## MnFePd3Co3 intermetallic in P2/m, ε_biax = +4.5% in the (010) plane, all other strains zero
DFT (PBEsol) results
density of states within about 0.2 eV of the Fermi level: 0.974 states/eV per atom
spin polarisation near the Fermi level: -64.86 %
largest spin moment on one atom: 3.506 μB
mean in-plane stress, positive in tension: 14.11 GPa

## molybdenum gallium arsenide MoGaAs in I4mm, biaxial ε∥ = +0.8%, (110) plane
DFT (PBE) results
density of states within about 0.2 eV of the Fermi level: 0.225 states/eV per atom
mean Fermi velocity: 3.581 10⁵ m/s

## NiAs-type MoN in P6_3/mmc, ε_biax = -2.4% in the (10-10) plane, all other strains zero
DFT (PBEsol) results
density of states within about 0.2 eV of the Fermi level: 0.432 states/eV per atom
mean Fermi velocity: 7.416 10⁵ m/s
mean in-plane stress, positive in tension: -26.10 GPa

## MnN in P63mc, -1% biaxial strain in the (0001) plane
r2SCAN meta-GGA results
density of states within about 0.2 eV of the Fermi level: 0.482 states/eV per atom
mean Fermi velocity: 4.006 10⁵ m/s
spin polarisation near the Fermi level: 9.42 %
largest spin moment on one atom: 2.192 μB
experiment: unstrained MnN (θ, tetragonally distorted rocksalt, I4/mmm): ordered moment = 3.3 μB (for Mn, 298 K, neutron powder diffraction)

## Cu
rSCAN results
density of states within about 0.2 eV of the Fermi level: 0.282 states/eV per atom
mean Fermi velocity: 11.55 10⁵ m/s

## ordered Hf0.5Ti0.5N in P4/mmm
DFT-LDA results
density of states within about 0.2 eV of the Fermi level: 0.381 states/eV per atom
mean Fermi velocity: 7.803 10⁵ m/s

## CoCu2Al intermetallic in P2/m
revTPSS results
density of states within about 0.2 eV of the Fermi level: 0.543 states/eV per atom
mean Fermi velocity: 3.924 10⁵ m/s

## ordered NiSi0.25Ge0.75 in Pm, at 6 gigapascals
DFT (PBE) results
density of states within about 0.2 eV of the Fermi level: 0.308 states/eV per atom

## L21 Cu2CoSn
TPSS results
density of states within about 0.2 eV of the Fermi level: 0.661 states/eV per atom
mean Fermi velocity: 3.927 10⁵ m/s
spin polarisation near the Fermi level: -49.54 %
largest spin moment on one atom: 1.352 μB

## Sn2CGe in P3m1, +2% uniaxial strain along [0001], other dimensions held
r2SCAN meta-GGA results
density of states within about 0.2 eV of the Fermi level: 0.217 states/eV per atom
mean Fermi velocity: 3.972 10⁵ m/s

## Pt4Zn3Ga3 intermetallic in P2/m, biaxial ε∥ = +1.6%, (001) plane
DFT (PBE) results
density of states within about 0.2 eV of the Fermi level: 0.371 states/eV per atom
energy relative to the unstrained cell: 4.746 meV/atom
mean in-plane stress, positive in tension: 2.788 GPa

## TaNb4N5 in P-6m2, +1.5% biaxial strain in the (0001) plane
DFT (PBEsol) results
density of states within about 0.2 eV of the Fermi level: 0.115 states/eV per atom
energy relative to the unstrained cell: 11.15 meV/atom
mean in-plane stress, positive in tension: 11.08 GPa

## HfTiSi4 in Amm2, -0.75% uniaxial strain along [100]
LDA (VWN) results
density of states within about 0.2 eV of the Fermi level: 0.242 states/eV per atom

## W2MoC3 in P-6m2
DFT (PBE) results
density of states within about 0.2 eV of the Fermi level: 0.177 states/eV per atom

## ordered InP0.5Sb0.5 in P3m1
r²SCAN+D3(BJ) results
remark: doubtful
density of states within about 0.2 eV of the Fermi level: 0.026 states/eV per atom

## titanium aluminum arsenide TiAlAs in Fdd2, biaxial ε∥ = +1.2%, (001) plane
DFT (PBE) results
density of states within about 0.2 eV of the Fermi level: 0.366 states/eV per atom
energy relative to the unstrained cell: 3.820 meV/atom
mean in-plane stress, positive in tension: 3.558 GPa

## fluorite-type NiSi2
WC results
density of states within about 0.2 eV of the Fermi level: 0.304 states/eV per atom
mean Fermi velocity: 6.815 10⁵ m/s

## lithium titanium selenide LiTiSe2 in P-3m1, cell parameters taken from LiTiS2
revTPSS results
density of states within about 0.2 eV of the Fermi level: 0.441 states/eV per atom
mean Fermi velocity: 4.431 10⁵ m/s

## AlB3As4 in Imm2
PBE+D3(BJ) results
density of states within about 0.2 eV of the Fermi level: 0.066 states/eV per atom

## Co2NiCu intermetallic in R3m
DFT-LDA results
density of states within about 0.2 eV of the Fermi level: 0.876 states/eV per atom
mean Fermi velocity: 3.281 10⁵ m/s
spin polarisation near the Fermi level: -59.98 %
largest spin moment on one atom: 1.644 μB

## ordered PdGe0.5Si0.5 in Pmn2_1, +0.75% [001] uniaxial strain
DFT (PBEsol) results
density of states within about 0.2 eV of the Fermi level: 0.259 states/eV per atom
energy relative to the unstrained cell: 0.204 meV/atom
uniaxial stress, positive in tension: 0.794 GPa

## AlAsS4 in Cmmm, cell parameters taken from AlVS4
DFT (PBEsol) results
density of states within about 0.2 eV of the Fermi level: 0.408 states/eV per atom

## copper germanide Cu3Ge in P-6m2, biaxial ε∥ = -0.75%, (0001) plane
DFT (PBEsol) results
density of states within about 0.2 eV of the Fermi level: 0.285 states/eV per atom
mean Fermi velocity: 10.05 10⁵ m/s
mean in-plane stress, positive in tension: -1.734 GPa

## strontium niobium carbide SrNb3C6 in R3m, cell parameters taken from SrNb3O6
DFT (PBE) results
density of states within about 0.2 eV of the Fermi level: 0.280 states/eV per atom